| Crystal | Symmetry | System | Method | Remark | Result |
|---|---|---|---|---|---|
| monoclinic ZrO2 | P21/c | Au on Zr's site, net spin 1 μB at charge +2 and 0 μB at charge +1, in a metastable form at charge +1 | HISS | the host also self-traps holes; such values missed their lab check | vertical absorption energy for exciting a valence band electron to the defect at charge +2 2.22 eV |
| cubic In2O3 | - | magnesium incorporated on the indium sublattice (MgIn), on the In site with 6 O neighbours at a mean 2.19 Å, net spin 2 μB at charge +1 and 1 μB at charge 0 | DD-r2SCAN | the same atoms are lower as another defect; the host also self-traps holes; such values missed their lab check | vertical absorption energy for exciting a valence band electron to the defect at charge +1 2.27 eV |
| InGaZnO4 | P2/m | Sn on In's site next to interstitial O, with its cations ordered, on the In site with 6 O neighbours at a mean 2.19 Å, net spin 1 μB at charge 0 and 0 μB at charge -1 | r2SCAN | one charge is never the lowest (negative U); a lower electronic state was found; it has rearranged away from the named sites; the pair isn't bound at some charges; such energies were too low in their lab check | vertical electron photoionization energy of the defect in charge state -1 1.34 eV; classical (Franck-Condon) emission energy for radiative hole capture at charge -1 0.45 eV |
| beta-Si3N4 | - | pair made of germanium incorporated on the silicon sublattice and phosphorus incorporated on the silicon sublattice (GeSi–PSi), net spin 0 μB at charge -1 and 1 μB at charge -2, in a metastable form at charge -2 | HSE06 | it has rearranged away from the named sites; one charge is never the lowest (negative U); such energies were too low in their lab check | vertical electron photoionization energy of the defect in charge state -2 1.86 eV; classical (Franck-Condon) emission energy for radiative hole capture at charge -2 3.91 eV |
| 4H-SiC | P63mc | pair made of scandium incorporated on the silicon sublattice and the carbon vacancy (ScSi–VC), on the hexagonal site of C and the quasi-cubic site of Si, net spin 0 μB at charge -1 and 1 μB at charge -2 | r2SCAN | the spin is unsure; a lower electronic state was found; such energies were too low in their lab check | vertical electron photoionization energy of the defect in charge state -2 0.77 eV; classical (Franck-Condon) emission energy for radiative hole capture at charge -2 1.84 eV |
| θ-Al2O3 | C2/m | Hf on Al's site, on the Al site with 6 O neighbours at a mean 1.93 Å, net spin 0 μB at charge +1 and 1 μB at charge 0 | HSE06 | such energies were too low in their lab check | vertical electron photoionization energy of the defect in charge state 0 2.65 eV; classical (Franck-Condon) emission energy for radiative hole capture at charge 0 3.93 eV |
| hexagonal La2O3 | P-3m1 | vanadium incorporated on the lanthanum sublattice, net spin 1 μB at charge +3 and 0 μB at charge +2 | r2SCAN | one charge would lose its carrier to a band; the host also self-traps holes; such energies were too low in their lab check | vertical absorption energy for exciting a valence band electron to the defect at charge +3 0.73 eV |
| MgO | Fm-3m | Fe on Mg's site, net spin 4 μB at charge 0 and 3 μB at charge -1 | r2SCAN | such energies were too low in their lab check | vertical electron photoionization energy of the defect in charge state -1 1.83 eV; classical (Franck-Condon) emission energy for radiative hole capture at charge -1 3.86 eV |
| ordered Hf0.5Zr0.5O2 | Pc | antimony incorporated on the hafnium sublattice (SbHf), net spin 0 μB at charge -3 and 1 μB at charge -4, in a metastable form at charge -4 | DD-r2SCAN | one charge is never the lowest (negative U); the same atoms are lower as another defect; such values missed their lab check | vertical electron photoionization energy of the defect in charge state -4 2.02 eV |
| baddeleyite-type HfO2 | - | interstitial nickel atom (Ni_i), net spin 0 μB at charge 0 and 1 μB at charge -1 | HISS | a lower electronic state was found; one charge is never the lowest (negative U); such values missed their lab check | vertical electron photoionization energy of the defect in charge state -1 1.74 eV |
| diamond cubic Si | - | pair made of carbon on a lattice site and an interstitial fluorine atom (C_Si–F_i), net spin 1 μB at charge 0 and 0 μB at charge -1, in a metastable form at charge -1 | HISS | one charge is never the lowest (negative U); one charge would lose its carrier to a band; such values missed their lab check | vertical electron photoionization energy of the defect in charge state -1 0.15 eV; classical (Franck-Condon) emission energy for radiative hole capture at charge -1 1.27 eV |
| B4 ZnO | - | pair made of silver incorporated on the zinc sublattice and the zinc vacancy (AgZn–VZn), net spin 1 μB at charge -2 and 0 μB at charge -3 | r2SCAN | the pair isn't bound at some charges; one charge would lose its carrier to a band; such energies were too low in their lab check | vertical electron photoionization energy of the defect in charge state -3 0.35 eV; classical (Franck-Condon) emission energy for radiative hole capture at charge -3 0.91 eV |
| beta-Ga2O3 | C2/m | pair made of fluorine incorporated on the oxygen sublattice and the gallium vacancy (FO–VGa), on the Ga site with 4 O neighbours at a mean 1.84 Å and the O site with 3 Ga neighbours at a mean 1.91 Å, net spin 3 μB at charge +1 and 2 μB at charge 0, in a metastable form at charge 0 | r2SCAN | the spin is unsure; the host also self-traps holes; such energies were too low in their lab check | vertical absorption energy for exciting a valence band electron to the defect at charge +1 1.28 eV |
| alpha-quartz SiO2 | P3221 | Tc on Si's site, net spin 3 μB at charge -2 and 4 μB at charge -3, in a metastable form at charge -2 | HSE06 | an unsure charge correction; such energies were too low in their lab check | vertical electron photoionization energy of the defect in charge state -3 1.97 eV; classical (Franck-Condon) emission energy for radiative hole capture at charge -3 5.85 eV |
| cubic Y2O3 | Ia-3 | Ge on Y's site, on the Y site with 6 O neighbours at a mean 2.28 Å, net spin 0 μB at charge -1 and 1 μB at charge -2, in a metastable form at charge -1 | DD-r2SCAN | such values missed their lab check | vertical electron photoionization energy of the defect in charge state -2 2.79 eV |
| rutile TiO2 | P42/mnm | Ta on Ti's site, net spin 0 μB at charge +1 and 1 μB at charge 0 | DD-r2SCAN | depends on the cell's size; such values missed their lab check | vertical electron photoionization energy of the defect in charge state 0 1.11 eV |
| CuAu-I ordered InGaAs2 | P-4m2 | As on Ga's site, net spin 1 μB at charge +1 and 0 μB at charge 0 | r2SCAN | one charge would lose its carrier to a band; such energies were too low in their lab check | vertical electron photoionization energy of the defect in charge state 0 0.09 eV; classical (Franck-Condon) emission energy for radiative hole capture at charge 0 0.21 eV |
| zinc-blende GaAs | F-43m | pair made of silicon incorporated on the arsenic sublattice and the arsenic vacancy (SiAs–VAs), net spin 0 μB at charge 0 and 1 μB at charge -1 | HSE06 | one charge is never the lowest (negative U); such energies were too low in their lab check | vertical electron photoionization energy of the defect in charge state -1 0.63 eV; classical (Franck-Condon) emission energy for radiative hole capture at charge -1 0.72 eV |
| rutile GeO2 | P42/mnm | cobalt incorporated on the germanium sublattice (CoGe), net spin 0 μB at charge -1 and 1 μB at charge -2, in a metastable form at charge -2 | r2SCAN | a lower electronic state was found; one charge would lose its carrier to a band; such energies were too low in their lab check | vertical electron photoionization energy of the defect in charge state -2 0.18 eV; classical (Franck-Condon) emission energy for radiative hole capture at charge -2 2.33 eV |
| wurtzite BeO | P63mc | vacancy of O, net spin 0 μB at charge 0 and 1 μB at charge -1 | HISS | one charge is never the lowest (negative U); such values missed their lab check | vertical electron photoionization energy of the defect in charge state -1 3.21 eV; classical (Franck-Condon) emission energy for radiative hole capture at charge -1 7.63 eV |
| wurtzite AlN | P63mc | Mo on Al's site, net spin 4 μB at charge -1 and 5 μB at charge -2 | HISS | such values missed their lab check | vertical electron photoionization energy of the defect in charge state -2 1.92 eV; classical (Franck-Condon) emission energy for radiative hole capture at charge -2 4.70 eV; vertical absorption energy for exciting a valence band electron to the defect at charge -1 6.59 eV |
| sinoite (Si2N2O) | - | phosphorus incorporated on the silicon sublattice (PSi), net spin 0 μB at charge +1 and 1 μB at charge 0 | DD-r2SCAN | one charge is never the lowest (negative U); such values missed their lab check | vertical electron photoionization energy of the defect in charge state 0 4.68 eV; classical (Franck-Condon) emission energy for radiative hole capture at charge 0 3.37 eV |
| zinc-blende ZnSe | - | selenium vacancy (VSe), net spin 1 μB at charge +1 and 0 μB at charge 0 | r2SCAN | one charge is never the lowest (negative U); such energies were too low in their lab check | vertical absorption energy for exciting a valence band electron to the defect at charge +1 1.84 eV |